DFT results

Zr4Ru7Si6 in Im-3m, no. 229, hafnium dopant on a zirconium site, substitution level 1/8 by DFT (r2SCAN) => lattice constant a 8.022 Å, ⟨d⟩ from the doped site to its 12 NNs 2.850 Å, relative change in volume per atom -0.165 %